TiNb6Mo2 (C2/m) was studied in r2SCAN, where its avg. Bader vol. (Ti) equals 11.5 Å3, its avg. Bader vol. (Nb) equals 17.4 Å3 and its avg. Bader vol. (Mo) equals 20.0 Å3. YHf3Rh4 (R-3m) was studied in r2SCAN, where its Y 4d projected DOS at the Fermi level (states/eV per Y atom) equals 0.35, its Hf 5d projected DOS at the Fermi level (states/eV per Hf atom) equals 0.42 and its Rh 4d projected DOS at the Fermi level (states/eV per Rh atom) equals 0.26. Ti2Pt3Cu2 (C2/m) was studied in r2SCAN, where its avg. Bader vol. (Ti) equals 9.0 Å3, its avg. Bader vol. (Pt) equals 19.6 Å3 and its avg. Bader vol. (Cu) equals 12.0 Å3. Within r2SCAN, Ca2Rh5AlP2 (P4/mbm) is found to have a volume-normalised absorption cross-section of a small spherical particle in water over 400–700 nm of 19 μm²/μm³ and a volume-normalised absorption cross-section of a small spherical particle in water over 700–1350 nm of 5.4 μm²/μm³. Tl2Mo9S11 (R-3) was studied in r2SCAN, where its average Tl Bader charge equals 0.69 e, its average Mo Bader charge equals 0.96 e and its average S Bader charge equals -0.91 e. Within r2SCAN, Au3Zn4Ga (P4/mmm) is found to have an interband part of Im ε(ω) at a photon energy of 0.5 eV of 109, an interband part of Im ε(ω) at a photon energy of 0.75 eV of 82, an interband part of Im ε(ω) at a photon energy of 1 eV of 47, an interband part of Im ε(ω) at a photon energy of 1.25 eV of 39, an interband part of Im ε(ω) at a photon energy of 1.5 eV of 23 and an interband part of Im ε(ω) at a photon energy of 2 eV of 22. BaBe2(BO3)2 (Fddd) was studied in r²SCAN shifted to the HSE06 gap, where its n(0) equals 1.66, its ion-clamped dielectric constant equals 2.75, its n at 589 nm equals 1.67, its birefringence in the long-wavelength limit equals 0.050, its optical birefringence at 589 nm equals 0.052 and its Abbe coefficient equals 75. SrRuGe (P4/nmm) was studied in r²SCAN+rVV10, where its reflectance at 450 nm equals 38 %, its reflectance at 550 nm equals 42 %, its reflectance at 633 nm equals 42 % and its reflectance at 650 nm equals 42 %.